We ran r2SCAN on Tl2Ba2Mg11Sb2F34 (P-1) and found that its κ_lat along the a axis at 300 K from the phonon Boltzmann equation in r2SCAN is 1.25 W/m·K, its κL along b at 300 K (r2SCAN, phonon BTE) is 1.31 W/m·K, its r2SCAN BTE lattice thermal conductivity along c at 300 K is 1.17 W/m·K, its phonon mean free path at which the normalized cumulative κL reaches 0.5 (BTE with r2SCAN, T = 300 K) is 10.5 nm, its isotopically pure average lattice thermal conductivity at 300 K (r2SCAN, BTE) is 1.23 W/m·K and its relative weight of four-phonon processes in the scattering of heat-conducting phonons at 300 K (r2SCAN Boltzmann transport) is 13.0 %.
We ran r2SCAN on InNaSb3As (Pnma) and found that its cell volume per atom is 30.9 Å³/atom.
When Li2C2O4 (P21/c) is calculated with r2SCAN, the G is 31 GPa and the elastic modulus is 79 GPa.
We ran r2SCAN on Mn3As (Cmcm) and found that its enthalpy of formation is -0.28 eV per atom.
We ran Boltzmann equation in PET-MAD, on a structure that the potential relaxed and DFT didn't on KNaTa2O4 (P-3m1) (temperature: 300) and found that its mean lattice thermal conductivity κL at 300 K (BTE, machine learning potential) is 33.68 W/m·K, its BTE-calculated κ_latt in the direction of easiest heat flow at 300 K (ML interatomic potential) is 47.36 W/m·K, its phonon thermal conductivity κph in the direction where it is lowest, from the Boltzmann equation with an ML potential at 300 K is 6.33 W/m·K, its highest-to-lowest directional ratio of lattice thermal conductivity κl at 300 K obtained by solving the BTE with a machine learning potential (MLP) is 7.48, its κL,avg (300 K, isotopically pure, BTE, MLIP) is 34.05 W/m·K and its mean ratio of phonon linewidth to phonon frequency at 300 K from the Boltzmann equation with MLIP force constants is 0.74 %.
When Al2MgSe4 (R-3m) is calculated with r2SCAN+rVV10, the crystallographic density Dx is 3.91 g cm⁻³, the E_hull (compound itself excluded from the hull) is 21 meV/atom and the cohesive energy of the solid is 4.00 eV per atom.
We ran r2SCAN+D4 on Nb3TeI7 (P63mc) and found that its calculated bandgap is 0.69 eV.
We ran strained cells' levels (r2SCAN, without spin-orbit coupling) on Au6Th3Ba3Sb8 (R3) (temperature: 300, bands: hse06, carriers: holes, doping: 19) and found that its DP constant for holes is 0.8 eV.
When VMg3O4 (Cmmm) (temperature: 300, grain: 20) is calculated with Boltzmann equation in r2SCAN+U, the average frequency-normalised phonon broadening at 300 K from r2SCAN+U Boltzmann transport calculations is 0.67 % and the relative contribution of phonon coherences to the lattice thermal conductivity at 300 K (BTE, r2SCAN+U) is 1.39 %.
When the (1 2 0) face of ordered Mg0.2Zn0.8Te (I-4) is calculated with r2SCAN, the E_surf is 0.33 J/m^2.
We ran r2SCAN on Ta3Ti3N7 (R3) and found that its intermediate principal plasma energy normalized to the largest is 0.82, its fraction of incident solar radiation absorbed by a flat surface is 36 %, its visible light transmittance of a film 10 nm thick is 43 %, its negative of the ratio of the real to the imaginary part of the permittivity at 633 nm is 1.06, its R at 633 nm is 70 % and its reflectance contrast between polarisations at 633 nm is 5 points.
We ran revTPSS on InCo4Sc (F-43m) and found that its cell volume per atom is 13.2 Å³/atom.